Calculated properties

crystal	symmetry	theory	remark	result
triclinic Mg5ZnTeS2Se3	P1	OFR2	-	hole mass (harmonic mean over directions) 0.673 m_e; energy of mixing from Mg5ZnS3Se3 and Mg5ZnTe3Se3 in the R3 structure 1.114 meV/atom
Sc2Bi3Sb3S12	R3	PBEsol	-	hole mass (harmonic mean over directions) 1.002 m_e; highest zone-centre vibration of the computed cell 340.5 cm⁻¹; energy of mixing from ScBi3S6 and ScSb3S6 in the R-3 structure 0.870 meV/atom
tetragonal K2Mg2PAs	P4mm	r2SCAN	doubtful	hole mass (harmonic mean over directions) 0.728 m_e
rhombohedral In2Al3P2As3	R3m	r2SCAN	-	hole mass (harmonic mean over directions) 0.271 m_e
monoclinic La3LuN2Se2F2	Cm	PBEsol	-	hole mass (harmonic mean over directions) 2.051 m_e; shear modulus (Hill average) 30.06 GPa; Young's modulus (Hill average) 77.80 GPa; highest zone-centre vibration of the computed cell 528.4 cm⁻¹; energy of mixing from La2NSeF and Lu2NSeF in the C2/m structure 46.24 meV/atom; Poisson's ratio (Hill average) 0.294
hexagonal La2LuScO6	P-6m2	PBEsol	-	hole mass (harmonic mean over directions) 1.622 m_e; shear modulus (Hill average) 38.15 GPa; Young's modulus (Hill average) 102.8 GPa; elastic constant C11 150.0 GPa; elastic constant C12 98.90 GPa
rhombohedral In2Ga2AlN5	R3m	HLE16	-	hole mass (harmonic mean over directions) 0.547 m_e
cubic Li3TaTe4	P-43m	PBEsol+SOC	doubtful	hole mass (harmonic mean over directions) 1.195 m_e
orthorhombic CsRbAu2F8	Imm2	r2SCAN	doubtful: two programs disagree under PBEsol	hole mass (harmonic mean over directions) 2.451 m_e
tetragonal BeZnSn2As4	I-4	r2SCAN	-	hole mass (harmonic mean over directions) 0.128 m_e
tetragonal Sr4PbS5	I4/mmm	rSCAN	-	hole mass (harmonic mean over directions) 0.263 m_e
KFeO3	R3	r2SCAN	doubtful	hole mass (harmonic mean over directions) 4.240 m_e
monoclinic Na4PdPtSe4	Cm	WC	-	hole mass (harmonic mean over directions) 1.087 m_e
CaBeZn2O4	I-42m	PBEsol	-	hole mass (harmonic mean over directions) 0.810 m_e; shear modulus (Hill average) 39.78 GPa; Young's modulus (Hill average) 106.1 GPa; elastic constant C11 276.8 GPa; elastic constant C12 109.5 GPa
orthorhombic CsLiCu2Br4	I222	PBEsol	-	hole mass (harmonic mean over directions) 1.511 m_e; shear modulus (Hill average) 4.02 GPa; Young's modulus (Hill average) 10.63 GPa; Poisson's ratio (Hill average) 0.324; longitudinal speed of sound in a polycrystal 1.976 km/s
Li4CuNCl2	Immm	PBEsol	-	hole mass (harmonic mean over directions) 1.020 m_e; shear modulus (Hill average) 22.89 GPa; Young's modulus (Hill average) 57.83 GPa; Poisson's ratio (Hill average) 0.263; longitudinal speed of sound in a polycrystal 5.460 km/s